First-principles data

r2SCAN meta-GGA gives MoNb2Ti (No. 71) a rigidity modulus of 50 GPa and an elastic modulus of 138 GPa.
r2SCAN meta-GGA predicts that zeta-phase C3Ta4 has a rigidity modulus of 189 GPa and an elastic modulus of 469 GPa.
r2SCAN+rVV10 predicts that Dy2PbTe4 (No. 62) has a rigidity modulus of 20 GPa and an elastic modulus of 51 GPa.
r2SCAN meta-GGA predicts that zirconium monogermanide (No. 62) has a rigidity modulus of 75 GPa and an elastic modulus of 190 GPa.
r2SCAN meta-GGA gives Sc3MnC4 (Immm) a rigidity modulus of 133 GPa and an elastic modulus of 315 GPa.
r2SCAN meta-GGA predicts that barium hexatitanate (No. 2) has a rigidity modulus of 70 GPa and an elastic modulus of 180 GPa.
r2SCAN+rVV10 gives Pd2SrY (No. 11) a rigidity modulus of 24 GPa and an elastic modulus of 64 GPa.
r2SCAN meta-GGA gives P6Pd21Pr2 (No. 225) a rigidity modulus of 41 GPa and an elastic modulus of 113 GPa.